DFT results

| Crystal | System | Theory | Remark | Result |
|---|---|---|---|---|
| a-InGaO (In:Ga = 2:1) | In atom (bonded to 6 O; 2.51 Å from the defect) at interstitial H (charge +1; as a hydroxyl; nearest metals In at 2.5 Å, In at 2.5 Å, In at 2.6 Å, In at 2.9 Å and Ga at 3.0 Å) | LAK on r2SCAN geometries | such values missed their lab check, which had only other elements; a learned potential made the glass | ¹¹⁵In quadrupolar coupling constant C_Q -73 MHz |
| amorphous In-Ga-Zn oxide (In:Ga:Zn = 1:1:2) | O atom (bonded to 1 In, 1 Ga and 2 Zn; 2.84 Å from the defect) at interstitial H (charge -1; as H on metal; nearest metals Zn at 1.8 Å, Zn at 1.8 Å, Zn at 2.5 Å, Zn at 2.7 Å and In at 3.0 Å) | LAK on r2SCAN geometries | such values missed their lab check; a learned potential made the glass; usually not the lowest form at this charge | oxygen-17 quadrupolar coupling C_Q 1.91 MHz |
| SiO2 on Si0.5Ge0.5(001) strained to Si | Si atom (bonded to 1 O at 1.68 Å, 1 Ge at 2.40 Å and 1 Si at 2.41 Å; 1.4 Å from the defect's centre; 0.6 Å into the Si0.5Ge0.5 from the interface) at an O vacancy (charge 0; 0.2 Å into the Si0.5Ge0.5 from the interface) in a stack | r2SCAN ΔSCF on HSE06 geometries | atoms' shifts narrowly missed their lab check; one small model of the interface; the alloy is an ordered stand-in; the frozen core made Si's shifts 12% too large in test molecules | Si 2p CLS vs. the same atom with the defect absent -0.73 eV |
| amorphous In-Ga-Zn-O (In:Ga:Zn = 2:3:1) | Zn atom (neighbours O at 1.91, 1.97, 2.01 and 2.05 Å; nearest metal Ga at 2.85 Å; 1.71 Å from the defect) at an O vacancy (charge +2; the missing O was bonded to 1 In, 1 Ga and 1 Zn; nearest metals Zn at 1.7 Å, Ga at 1.9 Å, In at 2.3 Å, Ga at 3.5 Å and Ga at 3.8 Å) | LAK on r2SCAN geometries | such values missed their lab check; a learned potential made the glass | ⁶⁷Zn quadrupole coupling constant (C_Q) -25.2 MHz; EFG asymmetry parameter η 0.58 |